First-principles data

At the MACE-MPA-0 (machine-learned potential) level, BaAgGa3 (I4mm) (+0.8% biaxial strain in the (001) plane) (remark: without LO-TO splitting) shows a highest phonon wavenumber at q = 0 (without LO–TO splitting) of 143 1/cm.
At the DD-PBE0 level, ordered Sc0.5Ga0.25Al0.25N (P3m1, #156) shows a computed direct band gap of 4.174 eV.
According to optB88-vdW, Li4TiS4 (I-42m, #121) has a lowest Γ-point phonon frequency excluding acoustic modes (imaginary reported as negative) of 115.3 1/cm.
According to DSH, CsNaCdSe2 (I-4m2, #119) has a computed direct band gap of 2.810 eV.